Simulation summary

Within optB88-vdW//rev-vdW-DF2, the reaction HCOOH* → CHOH* + O* on Ru(10-15) precovered with 1.8 (EtCp) per nm² (1.69 nm² cell) (remark: the same calculation in rev-vdW-DF2 missed its lab check on clean surfaces' barriers) is found to have a reverse activation barrier from the separately adsorbed products of 1.64 eV.